DFT results

Calculations on a regular Si atom (as a self-trapping site) near the interface of amorphous HfO2 on amorphous SiO2 (d = 2.9 Å from interface 1 into a-SiO2, local coordination 4 × O) with TASK (remark: one site in one model; one charge is only metastable; the same calculation in HSE06 missed its lab check) yield a 0/-1 CTL referenced to the VBM of amorphous HfO2 of 5.97 eV.